crystal; space group; system; method; remark; conduction-band effective mass [m_e]; measured
wurtzite GaAs; P63mc; -; DFT-PBEsol; -; 0.03; GaAs (zincblende, F-43m): electron mass 0.068 m_e
tetragonal ordered Cs0.5Rb0.5Br; P4/mmm; periodic 1/1 multilayer; DFT-PBEsol; -; 0.30; -
trigonal I6 Mg1 Sn2; P-31m; -; PBEsol+D3(BJ); -; 0.26; -
triclinic Ge1 S3 Si1 Te1; P1; periodic 1/1 multilayer; DFT-PBE; -; 0.85; -
SrMg2N2; P-3m1; -; GLLB-SC; -; 0.25; -
tetragonal Al2 La1 O6 Sb1; P4/mmm; periodic 2/2 multilayer; PBEsol+D3(BJ); -; 0.52; -
rhombohedral K1 Na1 Nb1 O6 Ta1; R3; periodic 1/1 multilayer; DFT-PBE; -; 0.60; -
Rb2Li2SeS; Pmm2; 3 + 3 superlattice; DFT-PBEsol; -; 0.28; -
tetragonal Ba1 O6 Sr1 Ti2; P4mm; periodic 2/2 multilayer; DFT-PBE; -; 0.65; -
MgZnSe2; Pmc21; 3 + 3 superlattice; DFT-PBEsol; -; 0.14; -
orthorhombic Al3 As2 In1 P2; Amm2; periodic 1/1 multilayer; DFT-r2SCAN; -; 0.31; -
monoclinic Ge1 Hf1 O8 Si1 Sn1; P2; periodic 2/2 multilayer; AM05; -; 0.38; -
tetragonal N1 Nb1; I41md; -; DFT (LDA); doubtful: the gap is so narrow that the bands may be inverted; 0.47; -
monoclinic Cd3 S2 Se2 Zn1; Pm; -; DFT-PBE; -; 0.10; -
rhombohedral Mo2 S2 Se1 Te1; R3m; periodic 1/1 multilayer; DFT (LDA); -; 0.53; -
hexagonal ordered Al0.5Ga0.5N; P-6m2; periodic 1/1 multilayer; DFT-PBE; -; 0.20; -